First-principles data

At the LAK on r2SCAN geometries level, a Zn atom (neighbours O at 1.92, 2.00 and 2.08 Å; H at 1.69 Å; nearest metal Ga at 2.99 Å; 1.69 Å from the defect) at an O vacancy holding two H (charge 0; as two H on metals; the missing O was bonded to 1 Ga and 2 Zn; nearest metals Zn at 1.5 Å, Zn at 2.7 Å, Zn at 2.8 Å, Zn at 3.5 Å and Ga at 3.5 Å) in InGaZnO₄ (amorphous) (remark: such values missed their lab check; a learned potential made the glass; the structure isn't a minimum in HSE06; includes a lasting rearrangement of the glass) shows a quadrupole coupling C_Q of ⁶⁷Zn of 20.4 MHz and a field-gradient asymmetry η of 0.55.

At the LAK on r2SCAN geometries level, a Zn atom (bonded to 4 O; 3.80 Å from the defect) at an O vacancy (charge +2; the missing O was bonded to 2 In and 2 Zn; nearest metals Zn at 2.1 Å, In at 2.3 Å, In at 2.5 Å, Zn at 3.0 Å and Zn at 3.1 Å) in amorphous indium-zinc oxide (1:1 In:Zn) (remark: such values missed their lab check; a learned potential made the glass) shows a quadrupole coupling C_Q of ⁶⁷Zn of -8.7 MHz.

According to HSE06 on r2SCAN geometries, a Zn atom (bonded to 4 O and 1 H; to 4 O without the defect; 2.19 Å from the defect) at interstitial H (charge -1; as H on metal; nearest metals In at 1.8 Å, Zn at 2.2 Å, Zn at 2.9 Å, Zn at 2.9 Å and Ga at 3.1 Å) in amorphous oxide with a metal composition of In:Ga:Zn = 1:3:2 (remark: such values missed their lab check; a learned potential made the glass; usually not the lowest form at this charge; includes a lasting rearrangement of the glass) has a quadrupole coupling C_Q of ⁶⁷Zn of 40.1 MHz.

At the LAK on r2SCAN geometries level, a Zn atom (bonded to 5 O; 2.45 Å from the defect) at interstitial H (charge -1; as a hydroxyl; nearest metals Ga at 2.3 Å, Zn at 2.5 Å, In at 2.7 Å, In at 2.8 Å and Zn at 2.8 Å) in amorphous oxide with a metal composition of In:Ga:Zn = 2:1:1 (remark: such values missed their lab check; a learned potential made the glass; it may ionize in a larger cell; metals trap two of the electrons, and in HSE06 such forms are almost never as stable as charge +1; includes a lasting rearrangement of the glass) shows a quadrupole coupling C_Q of ⁶⁷Zn of -11.0 MHz.